DFT results

crystal & space group & theory & remark & formation energy [eV/atom] \\
\hline
Pb5SSe4 & C2/m & DFT (PBEsol) & - & -0.54 \\
Cu4TiTe2S2 & Fmm2 & r2SCAN meta-GGA & - & -0.51 \\
Ag$_{2}$CdSiO$_{4}$ & #121 & r²SCAN+rVV10 & - & -1.49 \\
ScCa2BiO6 & R3 & r²SCAN+D3(BJ)-ATM & - & -2.71 \\
Nb4Ti3Mo2 & P-3m1 & PET-OMAD-S (machine-learned potential) & - & -0.05 \\
TiVNi & #107 & HSE06 hybrid DFT & doubtful: it includes the strain energy of another functional's geometry & -0.10 \\
B$_{2}$AlInPAs$_{3}$ & #8 & r2SCAN meta-GGA & - & -0.02 \\
AgSnGaF6 & P312 & LAK & doubtful: it includes the strain energy of another functional's geometry & -2.49 \\
Sb$_{4}$AlN$_{5}$ & #119 & DFT (PBEsol) & doubtful: two programs disagree under PBEsol & 0.40 \\
Ba$_{2}$MgSb$_{2}$ & #36 & PET-MAD-S 1.6 (machine-learned potential) & - & -1.19 \\
Ir2GaAl & P4/mmm & DFT (PBEsol) & - & -0.67 \\
Ti$_{8}$NbVCo$_{2}$ & #139 & DFT (PBEsol) & - & -0.08 \\
InAl$_{4}$P$_{3}$As$_{2}$ & #160 & DFT-LDA & - & -0.49 \\
PbZn$_{4}$SeTe$_{4}$ & #139 & rev-vdW-DF2 & - & -0.31 \\
CsCdP & #194 & DFT (PBEsol) & - & -0.34 \\
PtNi$_{2}$Ga & #123 & DFT (PBEsol) & - & -0.40 \\
TaVWRu & #99 & RPA@r²SCAN & - & -0.25 \\
BiSbOS$_{2}$ & #129 & r²SCAN+D3(BJ) & - & -0.77 \\
Hg$_{2}$SnGeP$_{4}$ & #82 & DFT-LDA & - & 0.01 \\
La$_{2}$CdCuSi$_{2}$ & #187 & MS-PBEl & - & -0.51 \\
Ag$_{3}$BiSe$_{4}$ & #12 & MACE-MPA-0 (machine-learned potential) & - & -0.15 \\
NaAuBaTeSe & #3 & r2SCAN meta-GGA & - & -1.30 \\
As$_{3}$AlN$_{4}$ & #160 & HSE06 hybrid DFT & - & 0.28 \\
Sc$_{3}$Ir$_{2}$In & #123 & PET-OMAD-S (machine-learned potential) & - & -0.85 \\